GeSi5 (space group Imm2) | PBEsol | calculated smallest valence-to-conduction band gap at the same k-point: 0.916 eV
FeB-type MnB(001) slab (space group Pnma), 4.1 Å film | r²SCAN | electronic DOS in a window of about ±0.2 eV centered on the Fermi energy: 0.540 states/eV per atom | degree of spin polarisation around E_F: -66.78 % | max. atomic spin moment m_s: 3.545 Bohr magnetons
SiGeO4 (space group Cmmm), Ag substituting for Ge, under -2.25% of biaxial strain in the (001) plane ({001} on the underlying tetragonal axes), 1 in 4 | PBEsol | calculated maximum gap around the Fermi energy: 1.824 eV | calculated E_gap (HOMO-LUMO): 0.000 eV
rhombohedral Ba2N(11-20) slab (space group R-3m), 5.9 Å film | r²SCAN | vacuum work function: 2.08 eV
HfGeO4 (space group Cmmm), (100) surface, 9.8 Å film | HSE06@PBE | valence band maximum below the vacuum level: 8.96 eV
orthorhombic FeNiB2(010) slab (space group Pmc2_1), 3.9 Å film | PBE (remark: doubtful) | mean NN distance: 1.864 Å | distance between the top and bottom atomic planes of the slab: 2.646 Å | separation of the closest pair of atoms: 1.714 Å
InGaPAs (space group Pmm2), neutral P-on-As antisite, 32-atom cell, from the pure elements | MACE-MPA-0 (machine-learned potential) | formation energy: -0.08 eV
trigonal BaCd2P2 (space group P-3m1), O_P, 1 in 12 | PBE+D3(BJ) (remark: doubtful: the moment doesn't fit the electron count, so bands are partly filled on this k-mesh) | total spin moment m_s of the cell: 0.778 Bohr magnetons | max. atomic spin moment m_s: 0.136 Bohr magnetons